Calculated properties

G0W0@ωB97X-D3(BJ)//ωB97X-D3(BJ) predicts that gaseous InCl2(dmae) (name: dichloro(2-dimethylaminoethoxo)indium) (remark: not checked against measurements) has a binding energy of the occupied level numbered 26 from the HOMO, degenerate sets counted once of 29.8 eV and a binding energy of the occupied level numbered 27 from the HOMO, degenerate sets counted once of 30.5 eV.

G0W0@ωB97X-D3(BJ)//ωB97X-D3(BJ) predicts that gaseous In(acac)3 (name: tris(acetylacetonato)indium) (remark: not checked against measurements) has a binding energy of the occupied level numbered 26 from the HOMO, degenerate sets counted once of 24.5 eV and a binding energy of the occupied level numbered 27 from the HOMO, degenerate sets counted once of 31.2 eV.